First-principles data

Q: What does DFT-PBE give for Al4AsIn4P4Sb3 (R3m, No. 160) (-0.5% isotropic strain within the (0001) plane)?
A: The volume is 27.1 Å³/atom.

Task: estimate the PBE+D3(BJ) result for Mo2SSe2Te (P3m1, No. 156).
Answer: volume 20.0 Å³/atom

Q: What does r2SCAN+D3(BJ)-ATM give for CdS4Y2 thiospinel (at 1 GPa)?
A: The volume is 24.8 Å³/atom.

Q: What does rev-vdW-DF2 give for AlGa2P3 (P3m1, No. 156)?
A: The volume is 20.8 Å³/atom.